- S1 Se1 W1 (space group No. 8), ultrathin sheet, 1-layer-thick film: LDA electron affinity 3.95 eV
- Na2 Se2 Zn1 (space group No. 72), nitrogen substituting for selenium, 25% N-doped: HSE06@PBE calculated gap between filled and empty levels 1.233 eV, net spin moment of the cell 1 μB, largest spin moment on one atom 0.263 μB
- Ge2 Ti1, thin (010)-oriented layer, film thickness ~11 Å: PBEsol density of states within about 0.2 eV of the Fermi level 0.536 states/eV per atom
- TiSn2GeO8 (space group P-1): HSEsol (remark: doubtful: it includes the strain energy of another functional's geometry) energy of mixing from Sn3GeO8 and Ti3GeO8 in the C2/m structure 12.61 meV/atom
- C1 Ge1 Si2 (space group No. 156), boron substituting for carbon (site 2 of 2), 12.5% B-doped: r2SCAN+D3(BJ) density of states within about 0.4 eV of the Fermi level 0.097 states/eV per atom
- ordered Sc0.6In0.2Al0.2N (space group No. 107): SevenNet-l3i5 (machine-learned potential) volume 11.3 Å³ per atom
- Ge2 Ni1 Pd1 (space group No. 31), (1 0 0) facet, slab thickness = 3.6 Å: PBEsol (remark: doubtful: it includes the strain energy of another functional's geometry) surface energy 1.32 J/m²
- 2H delafossite CuInO2, neutral native indium interstitial, cell size N_atoms = 32: PBEsol largest shift of a host atom 0.527 Å
- Si6 Ta2 W1 (space group No. 21), (0 0 1) facet, slab thickness = 19.6 Å: PBE density of states within about 0.2 eV of the Fermi level 0.490 states/eV per atom
- ordered ZnS0.5Se0.5 (space group No. 156), (11-20) facet, slab thickness = 3.9 Å: r2SCAN ionization potential 6.43 eV
- GdY5 (space group Amm2), Sc substituting for Gd, 16.7% Sc: r2SCAN density of states within about 0.4 eV of the Fermi level 0.956 states/eV per atom, spin polarisation near the Fermi level 2.64 %, net spin moment of the cell 60.86 μB, largest spin moment on one atom 7.743 μB
- NaCl-type BaTe, (1 1 0) facet, slab thickness = 4.9 Å: PBEsol electron affinity 2.15 eV [measured: BaTe (cubic, Fm-3m): electron affinity = 1.43 eV (298 K)]